Simulation summary

Al/Ti(0001) (single adatom, 3% biaxial tensile strain); DFT-PBEsol (remark: the program warned about an electronic state); d(ad–Ti), shortest, most stable site: 2.65 Å; elevation above the unadsorbed surface's outermost atom at the energetically lowest site: 1.93 Å; magnitude of the adatom's Hirshfeld magnetic moment (spin only) at the lowest-energy site: 0.02 μB